DFT results

r2SCAN meta-GGA run on Y3Zn2Al3 [Cmcm] finished: closest Zn–Al contact distance = 2.57 Å, closest Y–Al contact distance = 3.09 Å
r2SCAN meta-GGA run on GePdTb [Imm2, no. 44] finished: closest Pd–Ge contact distance = 2.54 Å, closest Tb–Pd contact distance = 2.95 Å, closest Tb–Ge contact distance = 2.98 Å
r2SCAN+rVV10 run on C10H12N2O [P-1, no. 2] finished: closest H–N contact distance = 1.04 Å, closest C–H contact distance = 1.08 Å, closest C–O contact distance = 1.24 Å, closest C–N contact distance = 1.29 Å, minimum C–C interatomic distance = 1.38 Å
r2SCAN meta-GGA run on InIr2NiZn2Zr3 [Amm2, no. 38] finished: closest Ni–Zn contact distance = 2.46 Å, closest Ni–In contact distance = 2.58 Å, closest Zr–Ni contact distance = 2.67 Å, closest Zr–Ir contact distance = 2.72 Å
r2SCAN+rVV10 run on CsSe3TeTl [Cmcm, no. 63] finished: closest Te–Se contact distance = 2.50 Å, closest Tl–Se contact distance = 3.14 Å, closest Cs–Se contact distance = 3.68 Å
r2SCAN+rVV10 run on Ge2Hg3K2Te8 [C2, no. 5] finished: closest Ge–Te contact distance = 2.56 Å, closest Hg–Te contact distance = 2.68 Å, closest K–Te contact distance = 3.50 Å
r2SCAN meta-GGA run on In2MoTi5 [I4/mmm, no. 139] finished: closest Ti–Mo contact distance = 2.76 Å, minimum Ti–Ti interatomic distance = 2.76 Å, closest Ti–In contact distance = 2.94 Å
r2SCAN+rVV10 run on Ag2BaTe2 [P-1, no. 2] finished: closest Ag–Te contact distance = 2.83 Å, closest Ba–Te contact distance = 3.37 Å
r2SCAN meta-GGA run on Au6Ga2Y [C2/m, no. 12] finished: minimum Ga–Ga interatomic distance = 2.52 Å, closest Au–Ga contact distance = 2.59 Å, closest Y–Au contact distance = 3.06 Å
r2SCAN+rVV10 run on Br3Cl4Nb3Te [P3m1, no. 156] finished: closest Nb–Cl contact distance = 2.43 Å, closest Nb–Br contact distance = 2.66 Å, closest Nb–Te contact distance = 2.69 Å
r2SCAN meta-GGA run on B2Fe5Nb2V [P4/mbm, no. 127] finished: closest Fe–B contact distance = 2.08 Å, closest V–Fe contact distance = 2.46 Å, closest Nb–B contact distance = 2.48 Å
r2SCAN meta-GGA run on CeO2PmTe [I4mm, no. 107] finished: closest Pm–O contact distance = 2.33 Å, closest Ce–O contact distance = 2.34 Å, closest Pm–Te contact distance = 3.51 Å